{"formula": "Ti4CoPd", "sg": "Cmmm", "xc": "DFT-PBEsol", "B0 [GPa]": 159}
{"formula": "CsBrCl2 (cesium dichlorobromide)", "sg": "No. 166", "xc": "G0W0+BSE", "electron–hole binding energy of the lowest direct excitonic state [eV]": 2.588, "lowest bright exciton energy [eV]": 4.671, "refractive index n at 589 nm with electron-hole interaction": 1.852}
{"formula": "K4H4TeSSe2", "sg": "No. 8", "xc": "optB88-vdW", "hole eff. mass (directional harmonic avg.) [m_e]": 0.826}
{"formula": "Lu4S4TeSe", "sg": "C2/m", "case": "on the lattice of Y4S4TeSe", "xc": "MGGAC", "calculated electronic band gap [eV]": 2.67}
{"formula": "cubic magnesium peroxide", "case": "+1.5% strain applied along the [001] axis", "xc": "AM05", "atomic volume [Å³/atom]": 9.6}
{"formula": "MgCd3S3Se", "sg": "No. 156", "case": "at 3 gigapascals", "xc": "DFT (LDA)", "atomic volume [Å³/atom]": 23.1}
{"formula": "ZrV5Ga2N2", "sg": "Amm2", "xc": "r²SCAN+SOC", "atomic volume [Å³/atom]": 12.6}
{"formula": "Sc2Ni2Sn", "sg": "Immm", "xc": "DFT-r2SCAN", "remark": "without LO-TO splitting", "ω_max(Γ) [cm^-1]": 252}